Formula & Space group & Case & Method & Remark & Result & experiment \\
\hline
HfZrTiS3Se3 & Cm & - & HSE06+D3 & - & computed band gap 0.90 eV & - \\
(101)-oriented NbRh surface & P4/mmm, No. 123 & 11.4 Å thick film & TM & doubtful: the cells may differ in a second way, such as a distortion that only some of them made, so their differences needn't come from the stated change & work function 4.35 eV & - \\
SrAl & P63/mmc & (10-10) surface, 11.6 Å film & MS-PBEl & - & density of states within about 0.2 eV of the Fermi level 0.814 states/eV per atom & - \\
NaAcTe$_{2}$ & R-3m, No. 166 & - & DFT (r2SCAN) & - & computed band gap 2.04 eV & - \\
NaLi2LaBi2 & C2/m & neutral Na vacancy, 24-atom cell & DFT (r2SCAN) & - & mean outward shift of the defect site's first shell of neighbours -0.083 Å; largest shift of a host atom 0.237 Å & - \\
rock-salt CdS & Fm-3m & - & mTASK & - & onset of strong absorption (10 per μm) 3.753 eV; reflectance at 589 nm 19.66 %; refractive index at 589 nm 2.593; extinction coefficient at 589 nm 0.000; refractive index at 193 nm 1.480; extinction coefficient at 193 nm 2.355 & CdS (wurtzite, P63mc): refractive index = 2.529 \\
(110)-oriented VWGeSi$_{3}$ surface & P4mm, No. 99 & 9.0 Å thick film & hybrid DFT (HSE06) & - & computed band gap 0.00 eV & - \\
(0001)-oriented Cu$_{3}$In$_{2}$ surface & P-3m1, No. 164 & 16.1 Å thick film & hybrid DFT (HSE06) & - & work function 4.07 eV & - \\
ScO & P63/mmc & N substituting for O, 1 in 18 & DFT (r2SCAN) & - & lattice constant a 3.108 Å; lattice constant c 5.345 Å; mean distance from the doped site to its 6 nearest neighbours 2.204 Å; change in volume per atom 0.173 % & - \\
Hg$_{2}$Zn$_{4}$S$_{3}$Se$_{3}$ & P1, No. 1 & Cl$_{\mathrm{S}}$ (site 2 of 3), sublattice concentration 1/6 & DFT (r2SCAN) & - & substitution energy 0.55 eV & - \\
molybdenum dichloride dioxide & - & N$_{\mathrm{O}}$ (site 2 of 2) in a sheet, sublattice concentration 1/8 & DFT (PBEsol) & - & net spin moment of the cell 1 μB; largest spin moment on one atom 0.321 μB & - \\
Ti$_{2}$NbAl$_{9}$ & I4/mmm, No. 139 & - & v2-sregTM & - & density of states within about 0.4 eV of the Fermi level 0.356 states/eV per atom & - \\
TaWSSe$_{3}$ & P-6m2, No. 187 & vanadium replacing tantalum, sublattice concentration 1/6 & r²SCAN+rVV10 & - & lattice constant a 3.339 Å; lattice constant c 25.75 Å; mean distance from the doped site to its 6 nearest neighbours 2.480 Å; change in volume per atom -0.205 % & - \\
Fe$_{6}$CoGe & C2/m, No. 12 & - & HISS & - & net moment 2.39 μB/atom & - \\
CdZn$_{7}$O$_{8}$ & P3m1, No. 156 & O$_{\mathrm{i}}$[0], relative to the pure elements, supercell of 48 atoms & rev-vdW-DF2 & doubtful: it includes the strain energy of another functional's geometry & defect formation energy 1.46 eV & - \\
cadmium ferrite & I4$_{1}$/amd, No. 141 & Va$_{\mathrm{Cd}}$[0], periodic cell with 28 atoms & DFT (r2SCAN) & - & net spin moment of the cell 0.018 μB; largest spin moment on one atom 3.872 μB & - \\
Sc$_{5}$CSe$_{4}$ & I4/m, No. 87 & - & BEEF-vdW & - & density of states within about 0.4 eV of the Fermi level 0.493 states/eV per atom & - \\
Sn$_{2}$GeSeTe$_{2}$ & P3m1, No. 156 & Va$_{\mathrm{Se}}$[0] (next to 3 Ge and 3 Sn), relative to the pure elements, supercell of 48 atoms & DFT (LDA) & doubtful: it includes the strain energy of another functional's geometry & defect formation energy 2.73 eV & - \\
(001)-oriented Ca$_{2}$LaSbO$_{6}$ surface & P2$_{1}$/c, No. 14 & 12.3 Å thick film & DFT (r2SCAN) & doubtful: the cells may differ in a second way, such as a distortion that only some of them made, so their differences needn't come from the stated change & computed smallest direct gap 3.346 eV & - \\
(010)-oriented Ta$_{11}$W surface & Cmmm, No. 65 & 13.9 Å thick film & DFT (r2SCAN) & - & surface energy 2.61 J/m2 & - \\
CoAlO$_{4}$ & Cmmm, No. 65 & - & hybrid DFT (HSE06) & - & volume 8.8 Å³/atom & - \\
rocksalt hafnium carbide & - & F$_{\mathrm{C}}$, F doping level: 12.5% & DFT (r2SCAN) & - & lattice constant a 4.651 Å; mean distance from the doped site to its 6 nearest neighbours 2.424 Å; change in volume per atom 0.683 % & - \\
MgHfTiAg & Cmm2, No. 35 & - & DFT (PBEsol) & - & lattice constant a 4.315 Å; lattice constant b 4.331 Å; lattice constant c 8.069 Å; density 7.895 g/cm³; mean distance to the nearest neighbour 2.866 Å; mean distance from Mg to its 12 nearest neighbours 2.998 Å & - \\
ZrAuAl$_{2}$ & P4/mmm, No. 123 & Hg$_{\mathrm{Al}}$, sublattice concentration 1/16 & DFT (PBEsol) & doubtful & substitution energy 0.82 eV & - \\
Ni$_{4}$ZnO$_{5}$ & - & slab cut parallel to the (001) plane, ~7 Å thick ({110} of the parent cubic lattice) & TM & not the ground state & net moment 0.68 μB/atom & - \\
(101)-oriented Hf$_{3}$Fe$_{2}$In surface & P4/mmm, No. 123 & 11.7 Å thick film & mBEEF & - & computed band gap 0.00 eV & - \\
Hf$_{4}$Zr$_{3}$C$_{7}$ & R-3m, No. 166 & Zr$_{\mathrm{Hf}}$[0] (site 1 of 2), relative to the pure elements, supercell of 42 atoms & DFT (PBEsol) & - & defect formation energy 0.15 eV & - \\
lutetium fluoride & Pm-3m, No. 221 & S$_{\mathrm{F}}$, sublattice concentration 1/24 & optB88-vdW & - & net spin moment of the cell 1 μB; largest spin moment on one atom 0.875 μB & - \\
(11-20)-oriented SrSn$_{2}$Ge$_{2}$ surface & P-3m1, No. 164 & 9.6 Å thick film & HSE12s+SOC & - & computed band gap 0.00 eV & - \\
LaInOSe2 & P4/nmm & (100) surface, 8.2 Å film & PBEsol+D3(BJ) & - & computed smallest direct gap 1.213 eV & - \\
(010)-oriented PtAg surface & Pmmn, No. 59 & 7.1 Å thick film & rMS-RPBEl & doubtful: it includes the strain energy of another functional's geometry & surface energy 1.13 J/m2 & - \\
Hg$_{3}$Zn$_{2}$Te$_{5}$ & Cm, No. 8 & Cu$_{\mathrm{Zn}}$, sublattice concentration 1/6 & DFT (PBEsol) & - & substitution energy 0.86 eV & - \\